RPBE//r2SCAN+rVV10 predicts that the reaction O(g) → O(surface) on initially unpassivated ZrN(100) with oxygen adsorbed to an areal density of 9.5 atoms/nm² (0.84 nm² cell) (remark: not checked against measurements; a rebuilt layer, which a real surface needn't reach; the slab may be too thin) has a mean reaction energy (from zero up to this coverage) of -6.48 eV.
r2SCAN+rVV10 gives the reaction H(surface) + HBr(g) → Br(surface) + H2(g) on (2×1) Ge(100) with H on every dimer atom, one each, after 1.6 nm⁻² of the H is displaced by Br (1.28 nm² cell) (remark: this method missed its lab check on metals) a mean reaction energy (from zero up to this coverage) of -0.89 eV and a mean reaction energy (from 0.8 per nm² up to this coverage) of -0.88 eV.
RPBE//r2SCAN+rVV10 predicts that the reaction HCl(g) → HCl(surface, split or whole) on HCl-covered InP(110) (8.2 HCl/nm², initially bare) (1.47 nm² cell) (remark: r2SCAN+rVV10 missed its lab check on metals; a rebuilt layer, which a real surface needn't reach) has a mean reaction energy (from zero up to this coverage) of -0.73 eV and a mean reaction energy (from 6.1 per nm² up to this coverage) of -0.53 eV.
r2SCAN+rVV10 predicts that the reaction O(surface) + H2S(g) → S(surface) + H2O(g) on initially bare α-Al2O3(1-102), after replacing 12.3 O per nm² by S (1.22 nm² cell) (remark: not checked against measurements; a rebuilt layer, which a real surface needn't reach) has a mean reaction energy (from zero up to this coverage) of 0.84 eV and a mean reaction energy (from 8.2 per nm² up to this coverage) of 0.94 eV.
RPBE//r2SCAN+rVV10 gives the reaction OH(surface) + HBr(g) → Br(surface) + H2O(g) on β-Si3N4(0001) with 6.0 OH and 6.0 NH per nm², after replacing 2.0 OH per nm² by Br (1.50 nm² cell) (remark: not checked against measurements; the starting surface has a lower form) a mean reaction energy (from zero up to this coverage) of 0.34 eV and a mean reaction energy (from 0.7 per nm² up to this coverage) of 0.32 eV.
HSE06//r2SCAN+rVV10 predicts that the reaction 1/2 F2(g) → F(surface) on initially bare 4H-SiC(11-20), after adsorbing 29.8 F per nm² (1.07 nm² cell) (remark: r2SCAN+rVV10 missed its lab check on metals; a rebuilt layer, which a real surface needn't reach) has a mean reaction energy (from zero up to this coverage) of -3.85 eV and a mean reaction energy (from 22.4 per nm² up to this coverage) of -3.24 eV.
rev-vdW-DF2//r2SCAN+rVV10 gives the reaction S(g) → S(surface) on initially clean Au(100) after adsorption of 11.9 S atoms per nm² (1.34 nm² cell) (remark: r2SCAN+rVV10 missed its lab check; a rebuilt layer, which a real surface needn't reach) a mean reaction energy (from zero up to this coverage) of -3.38 eV.
rev-vdW-DF2//r2SCAN+rVV10 predicts that the reaction HCl(g) → HCl(surface, split or whole) on initially pristine α-MoO3(010) with HCl adsorbed at 0.8 nm⁻² (1.29 nm² cell) (remark: not checked against measurements; the slab may be too thin) has a mean reaction energy (from zero up to this coverage) of -0.14 eV.
RPBE//r2SCAN+rVV10 predicts that the reaction O(surface) + 2 HF(g) → 2 F(surface) + H2O(g) on initially bare bixbyite In2O3(111), after replacing 6.8 O per nm² by 2 F each (1.78 nm² cell) (remark: not checked against measurements; a rebuilt layer, which a real surface needn't reach) has a mean reaction energy (from 5.1 per nm² up to this coverage) of -0.74 eV.
rev-vdW-DF2//r2SCAN+rVV10 predicts that the reaction H(surface) + HI(g) → I(surface) + H2(g) on partially I-substituted Si(110):H (one H per top Si atom, 4.8 H nm⁻² exchanged for I) (1.25 nm² cell) (remark: r2SCAN+rVV10 missed its lab check on metals) has a mean reaction energy (from zero up to this coverage) of -0.76 eV and a mean reaction energy (from 2.4 per nm² up to this coverage) of -0.64 eV.
rev-vdW-DF2//r2SCAN+rVV10 gives the reaction O(surface) + 2 HBr(g) → 2 Br(surface) + H2O(g) on tetragonal SrTiO3(001) (SrO termination), clean at the outset, after O→Br exchange of 0.8 O per nm² with 2 Br per O removed (1.21 nm² cell) (remark: not checked against measurements) a mean reaction energy (from zero up to this coverage) of -3.60 eV.
r2SCAN+rVV10 predicts that the reaction O(g) → O(surface) on 12.8 O atoms nm⁻² on initially bare CoSi2(111) ending in a Si-Co-Si trilayer (1.10 nm² cell) (remark: not checked against measurements; a rebuilt layer, which a real surface needn't reach) has a mean reaction energy (from zero up to this coverage) of -6.97 eV.
HSE06//r2SCAN+rVV10 predicts that the reaction HCl(g) → HCl(surface, split or whole) on GaN(0001) surface precovered with 3/4 ML NH2 and 1/4 ML NH3 atop Ga, with 1.9 HCl per nm² then adsorbed (1.05 nm² cell) (remark: not checked against measurements; a rebuilt layer, which a real surface needn't reach; the polar slab has an unscreened field) has a mean reaction energy (from zero up to this coverage) of -1.45 eV and a mean reaction energy (from 1.0 per nm² up to this coverage) of -1.50 eV.
r2SCAN+rVV10 gives the reaction HF(g) → HF(surface, split or whole) on clean (110) surface of rutile-phase GeO2 following HF adsorption to a coverage of 3.7 molecules/nm² (1.07 nm² cell) (remark: not checked against measurements; sensitive to the slab's thickness) a mean reaction energy (from zero up to this coverage) of -1.79 eV and a mean reaction energy (from 2.8 per nm² up to this coverage) of -1.46 eV.
r2SCAN+rVV10 gives the reaction 1/2 S2(g) → S(surface) on initially bare Ag(111), after adsorbing 4.6 S per nm² (0.86 nm² cell) (remark: this method missed its lab check; a rebuilt layer, which a real surface needn't reach) a mean reaction energy (from zero up to this coverage) of -1.39 eV and a mean reaction energy (from 3.5 per nm² up to this coverage) of -1.27 eV.
r2SCAN+rVV10 predicts that the reaction OH(surface) + 1/2 Cl2(g) → Cl(surface) + 1/2 O2(g) + 1/2 H2(g) on α-quartz SiO2(10-10) with 7.6 vicinal silanols per nm², after replacing 5.3 OH per nm² by Cl (1.31 nm² cell) (remark: not checked against measurements) has a mean reaction energy (from zero up to this coverage) of 1.95 eV.
r2SCAN+rVV10 gives the reaction H2S(g) → S(surface) + H2(g) on initially clean Mo(211) after adsorption of 16.5 S atoms per nm² (0.97 nm² cell) (remark: this method missed its lab check; a rebuilt layer, which a real surface needn't reach; r2SCAN+rVV10's magnetism here may be an artefact) a mean reaction energy (from zero up to this coverage) of -1.76 eV.
rev-vdW-DF2//r2SCAN+rVV10 gives the reaction O(g) → O(surface) on diamond(100)-(2×1), with one H on each dimer atom, after adsorbing 7.9 O per nm² (1.01 nm² cell) (remark: r2SCAN+rVV10 missed its lab check on metals) a mean reaction energy (from zero up to this coverage) of -4.93 eV.
r2SCAN+rVV10 predicts that the reaction S(g) → S(surface) on initially clean Rh(111) after adsorption of 12.1 S atoms per nm² (0.75 nm² cell) (remark: this method missed its lab check; a rebuilt layer, which a real surface needn't reach; r2SCAN+rVV10's magnetism here may be an artefact) has a mean reaction energy (from zero up to this coverage) of -4.67 eV.
RPA@PBEsol//r2SCAN+rVV10 predicts that the reaction HF(g) → HF(surface, split or whole) on bare m-ZrO2(001) + 8.4 HF(ads)/nm² in a rearranged geometry (1.07 nm² cell) (remark: not checked against measurements; a rebuilt layer, which a real surface needn't reach) has a mean reaction energy (from zero up to this coverage) of -1.68 eV.
RPBE//r2SCAN+rVV10 gives the reaction O(surface) + 1/2 S2(g) → S(surface) + 1/2 O2(g) on initially bare rutile TiO2(110), after replacing 3.5 O per nm² by S (1.15 nm² cell) (remark: not checked against measurements; sensitive to the slab's thickness) a mean reaction energy (from zero up to this coverage) of 2.39 eV.
HSE06//r2SCAN+rVV10 predicts that the reaction HBr(g) → HBr(surface, split or whole) on initially clean m-WO3(001) with an adsorbed HBr density of 0.9 × 10¹⁴ cm⁻² (1.08 nm² cell) (remark: not checked against measurements) has a mean reaction energy (from zero up to this coverage) of -0.29 eV.
rev-vdW-DF2//r2SCAN+rVV10 predicts that the reaction N(g) → N(surface) on initially clean Al(100) after adsorption of 6.3 N atoms per nm² (1.27 nm² cell) (remark: r2SCAN+rVV10 missed its lab check; a rebuilt layer, which a real surface needn't reach) has a mean reaction energy (from zero up to this coverage) of -7.04 eV.
HSE06//r2SCAN+rVV10 gives the reaction O(surface) + F2(g) → 2 F(surface) + 1/2 O2(g) on reconstructed β-Ga2O3(010) after fluorination, with terminal and bridging F and 2.2 O nm⁻² each replaced by 2 F (1.37 nm² cell) (remark: not checked against measurements; a rebuilt layer, which a real surface needn't reach) a mean reaction energy (from zero up to this coverage) of -4.05 eV.